First-principles data

PdNi [R3̄m, #166] was studied in r2SCAN+rVV10, where its calculated band gap equals 0.00 eV.